| crystal | symmetry | functional | reflectance trough wavelength [nm] | minimum reflectance of the dip [%] |
|---|---|---|---|---|
| Al2GaAg | C2/c | r2SCAN meta-GGA | 500 | 77 |
| SnGaTi4C2 | P-6m2 | r2SCAN meta-GGA | 450 | 43 |
| AgCu4Ho | F-43m | r2SCAN meta-GGA | 740 | 46 |
| Ir2PbO6 | P-31m | r2SCAN meta-GGA | 430 | 14 |
| Co | Fm-3m | r2SCAN meta-GGA | 430 | 50 |
| Ti2TaMo2 | R-3m | r2SCAN meta-GGA | 440 | 52 |
| Zn2CuRhBa4 | P-6m2 | r²SCAN+rVV10 | 400 | 44 |
| Al2ZnMgBa | Imm2 | r2SCAN meta-GGA | 470 | 53 |
| AlZr2Ge3 | Amm2 | r2SCAN meta-GGA | 660 | 50 |
| Pd8Sr3Ba | R3m | r2SCAN meta-GGA | 670 | 51 |
| In2Pd2La | P2_1/m | r2SCAN meta-GGA | 440 | 38 |
| Al3RuY2 | R-3m | r2SCAN meta-GGA | 530 | 47 |
| ZnMgBa2Sb4 | I-4m2 | r²SCAN+rVV10 | 650 | 23 |
| vulcanite CuTe | Pmmn | r²SCAN+rVV10 | 480 | 25 |
| In6MgBa2 | P-3m1 | r2SCAN meta-GGA | 420 | 59 |
| Sn2CaSrAs2 | P4mm | r²SCAN+rVV10 | 740 | 36 |